Computed values

At the DFT (PBEsol) level, GaAlB2N4 (space group Cm) ((001) plane strained biaxially by -2.4%) shows a conduction-band effective mass of 0.67 m₀.
At the DFT (PBE) level, HfMoN2 (space group P-6m2) (remark: doubtful) shows a Fermi-surface average of vF of 2.793 10⁵ m/s.